DFT results

[MACE-MPA-0 (machine-learned potential)] tetragonal Co2CuSi2 in P4/mbm, substitutional iron on the cobalt site (FeCo), site fraction 1/12: substitution energy = 0.25 eV
[BLYP] YCo2AlC in Cmcm, Hf substituting for Y, 1 in 6 (remark: doubtful: it includes the strain energy of another functional's geometry): substitution energy = 0.57 eV
[SevenNet-l3i5 (machine-learned potential)] trigonal TaMoSe2Te2 in P3m1, substitutional antimony on the tellurium site (SbTe) (site 1 of 4), site fraction 1/12 (remark: doubtful: it includes the strain energy of another functional's geometry): substitution energy = 0.49 eV
[MACE-MPA-0 (machine-learned potential)] tetragonal dilithium peroxide in P4_2/mnm, substitutional potassium on the lithium site (KLi), site fraction 1/16: substitution energy = 1.82 eV
[DFT-PBEsol] monoclinic Zn3Mo2O9 in P2_1/m, substitutional sulfur on the oxygen site (SO) (site 5 of 7), site fraction 1/36: substitution energy = 2.56 eV
[SevenNet-0 (machine-learned potential)] A15 V3Co, substitutional germanium on the cobalt site (Ge_Co), site fraction 1/8: substitution energy = -0.10 eV
[DFT-PBEsol] triclinic Pb7S2Se3Te2 in P-1, substitutional antimony on the selenium site (SbSe) (site 1 of 2), site fraction 1/6: substitution energy = 1.74 eV
[DFT (r2SCAN)] tetragonal RuCu4Al10 in I4/mmm, substitutional cadmium on the aluminum site (CdAl) (site 1 of 3), site fraction 1/20: substitution energy = 0.82 eV